Simulation summary

[DFT (r2SCAN)] Au2Cu8Ni in #12: (ρλ)_max (worst transport axis) = 9.06 ×10⁻¹⁶ Ω m²
[DFT (r2SCAN)] Nb2Co4Zn3 in C2/m: B_0 = 165 GPa
[DFT (r2SCAN)] CrLa2N3 in #15: 5d-projected electron count per La site in the occupied bands = 1.5, centroid of the occupied La 5d PDOS (E_F = 0) = -3.30 eV, 4f-projected electron count per La site in the occupied bands = 0.2, centroid of the occupied La 4f PDOS (E_F = 0) = -2.53 eV, 3d-projected electron count per Cr site in the occupied bands = 4.4, centroid of the occupied Cr 3d PDOS (E_F = 0) = -3.25 eV
[r2SCAN+U+rVV10] CoLiRbI4 in #11: ΔH_f = -0.98 eV/atom